DFT results

Y2Si5 in P4/mmm by DFT-r2SCAN => ρ 3.78 g/cm³, formation energy with respect to competing phases 322 meV per atom, cohesive energy 4.74 eV atom⁻¹, Fermi-level density of states 0.38 per eV per atom
BaU2O6 in P4/mmm, No. 123 by r2SCAN+U => ρ 7.42 g/cm³, formation energy with respect to competing phases 9 meV per atom
Hf2V in P-3m1 by r2SCAN+D4 => ρ 11.36 g/cm³, formation energy with respect to competing phases 99 meV per atom, Fermi-level density of states 0.98 per eV per atom
Ca3TiRh4Sn12 in P4_2/mcm, No. 132 by DFT-r2SCAN => ρ 7.20 g/cm³, formation energy with respect to competing phases 53 meV per atom, cohesive energy 4.08 eV atom⁻¹, Fermi-level density of states 0.33 per eV per atom
Ca5Ti3Se11 in P1, no spin by DFT-r2SCAN => ρ 4.09 g/cm³, cohesive energy 4.50 eV atom⁻¹, Fermi-level density of states 0.171 per eV per atom
FeGa in P4/mmm by DFT-r2SCAN => ρ 7.99 g/cm³, cohesive energy 3.78 eV atom⁻¹, Fermi-level density of states 0.372 per eV per atom
NiZrO3 in Cmcm by r2SCAN+U => ρ 6.48 g/cm³
Cr5B4 in P-4m2, No. 115 by DFT-r2SCAN => ρ 6.43 g/cm³, formation energy with respect to competing phases 7 meV per atom, cohesive energy 5.06 eV atom⁻¹, Fermi-level density of states 0.46 per eV per atom
RuO(OH) in Pmn2_1, No. 31 by DFT-r2SCAN => ρ 6.65 g/cm³, formation energy with respect to competing phases 68 meV per atom, cohesive energy 4.57 eV atom⁻¹, Fermi-level density of states 0.27 per eV per atom
Mo3PN4 in P3m1, No. 156 by r2SCAN+rVV10 => ρ 7.44 g/cm³, formation energy with respect to competing phases 28 meV per atom, cohesive energy 5.70 eV atom⁻¹, Fermi-level density of states 0.24 per eV per atom
Mg4Mn3Ga3 in Cmcm, No. 63 by DFT-r2SCAN => ρ 4.45 g/cm³, formation energy with respect to competing phases -2 meV per atom, cohesive energy 2.67 eV atom⁻¹, Fermi-level density of states 0.47 per eV per atom
ordered InAs0.875P0.125 in F-43m, No. 216 by r2SCAN+rVV10 => ρ 5.51 g/cm³, formation energy with respect to competing phases 2 meV per atom, cohesive energy 3.24 eV atom⁻¹